DFT results

| compound | case | functional | remark | result |
|---|---|---|---|---|
| NH adsorbed at the bare (110) facet of RuAl | coverage 1.00 per nm², intact | RPBE | - | shortest N-Ru bond length between adsorbate and surface 2.04 Å |
| gas-phase dissociative attachment (e + La(NH2)3 → NH2 + La(NH2)2⁻) | - | CCSD(T)//ωB97X-D3(BJ) | not checked against measurements | 0 K thermochemical limit for the reaction 3.19 eV |
| Si(111) with a monolayer of H (one on each outermost Si atom) | etch step (*Si)GeH2Cl → *SiH + GeHCl(g) (GeHCl leaving), 1.15 nm² cell | r2SCAN+rVV10 | the saddle covers only part of the step | Si-H distance at the transition state (a bond that the reaction forms) 1.88 Å; germanium–hydrogen separation in the transition state for the bond that breaks 1.71 Å; germanium–silicon separation in the transition state for the bond that breaks 2.41 Å; TS imag. freq. (lower limit) 384 1/cm |
| the reaction NH3* + I* → NH2* + HI* on Co/Si-terminated CoSi(100) | - | r2SCAN+rVV10//rev-vdW-DF2 | not checked against measurements; the energy of spin polarization is rev-vdW-DF2's; the slab's lower magnetic state isn't used | energy of reaction with all species adsorbed separately 1.17 eV |